DFT results

amorphous InGaZnO4 generated with a cooling rate of 270 K/ps, O atom (bonded to 2 In and 1 Ga; 2.98 Å from the defect) at an O vacancy holding two H (charge 0; as two H on metals; the missing O was bonded to 2 In, 1 Ga and 1 Zn; nearest metals Ga at 1.8 Å, In at 2.2 Å, In at 2.3 Å, Zn at 2.3 Å and In at 3.6 Å); LAK on r²SCAN geometries (remark: such values missed their lab check; a learned potential made the glass); electric quadrupole coupling constant C_Q of the O-17 nucleus: 4.74 MHz